First-principles data

- Nb2Rh3In in P4/mmm: r²SCAN average volume of niobium atoms by Bader partitioning 13.5 Å3, average volume of rhodium atoms by Bader partitioning 17.8 Å3, average volume of indium atoms by Bader partitioning 15.1 Å3
- SrNi2Al in P6_3/mmc: r²SCAN average volume of strontium atoms by Bader partitioning 20.9 Å3, average volume of nickel atoms by Bader partitioning 22.8 Å3, average volume of aluminum atoms by Bader partitioning 12.4 Å3
- Er3Cu4Sn4 in C2/m: r²SCAN average volume of erbium atoms by Bader partitioning 16.9 Å3, average volume of copper atoms by Bader partitioning 16.1 Å3, average volume of tin atoms by Bader partitioning 26.5 Å3
- Ti3Ni2Rh in P4/mmm: r²SCAN average volume of titanium atoms by Bader partitioning 10.1 Å3, average volume of nickel atoms by Bader partitioning 16.9 Å3, average volume of rhodium atoms by Bader partitioning 19.5 Å3
- NiZnSb2 in P-3m1: r²SCAN average volume of nickel atoms by Bader partitioning 13.5 Å3, average volume of zinc atoms by Bader partitioning 14.5 Å3, average volume of antimony atoms by Bader partitioning 25.3 Å3
- Y6Co2In in Immm: r²SCAN average volume of yttrium atoms by Bader partitioning 22.0 Å3, average volume of cobalt atoms by Bader partitioning 27.5 Å3, average volume of indium atoms by Bader partitioning 45.5 Å3
- C8H8O2S2 in P-1: r²SCAN+rVV10 average volume of carbon atoms by Bader partitioning 9.5 Å3, average volume of hydrogen atoms by Bader partitioning 5.6 Å3, average volume of oxygen atoms by Bader partitioning 17.1 Å3, average volume of sulfur atoms by Bader partitioning 22.7 Å3
- Ti4NiSi4 in Pnma: r²SCAN average volume of titanium atoms by Bader partitioning 10.3 Å3, average volume of nickel atoms by Bader partitioning 12.6 Å3, average volume of silicon atoms by Bader partitioning 17.9 Å3
- Sr5Pd2Zn5 in C2/m: r²SCAN average volume of strontium atoms by Bader partitioning 21.9 Å3, average volume of palladium atoms by Bader partitioning 30.1 Å3, average volume of zinc atoms by Bader partitioning 32.0 Å3
- Sc3CrAl3Ge2 in P-62m: r²SCAN average volume of scandium atoms by Bader partitioning 11.8 Å3, average volume of chromium atoms by Bader partitioning 21.9 Å3, average volume of aluminum atoms by Bader partitioning 14.1 Å3, average volume of germanium atoms by Bader partitioning 29.5 Å3
- Mg5Sn6 in Immm: r²SCAN average volume of magnesium atoms by Bader partitioning 7.6 Å3, average volume of tin atoms by Bader partitioning 38.8 Å3
- AgBiSCl2 in Cmcm: r²SCAN average volume of silver atoms by Bader partitioning 21.2 Å3, average volume of bismuth atoms by Bader partitioning 21.7 Å3, average volume of sulfur atoms by Bader partitioning 25.7 Å3, average volume of chlorine atoms by Bader partitioning 26.5 Å3
- Pt7ZnBi2P2 in I4/mmm: r²SCAN average volume of platinum atoms by Bader partitioning 19.6 Å3, average volume of zinc atoms by Bader partitioning 10.2 Å3, average volume of bismuth atoms by Bader partitioning 23.6 Å3, average volume of phosphorus atoms by Bader partitioning 14.8 Å3
- La2Mn2O3Se2 in I4/mmm: r²SCAN average volume of lanthanum atoms by Bader partitioning 19.7 Å3, average volume of manganese atoms by Bader partitioning 11.1 Å3, average volume of oxygen atoms by Bader partitioning 13.3 Å3, average volume of selenium atoms by Bader partitioning 30.1 Å3
- C11H16ClN5O2 in Cc: r²SCAN+rVV10 average volume of carbon atoms by Bader partitioning 6.8 Å3, average volume of hydrogen atoms by Bader partitioning 6.2 Å3, average volume of oxygen atoms by Bader partitioning 13.8 Å3, average volume of nitrogen atoms by Bader partitioning 13.8 Å3, average volume of chlorine atoms by Bader partitioning 29.2 Å3
- YRuO4 in P2_1/c: r²SCAN average volume of yttrium atoms by Bader partitioning 12.2 Å3, average volume of ruthenium atoms by Bader partitioning 9.9 Å3, average volume of oxygen atoms by Bader partitioning 12.4 Å3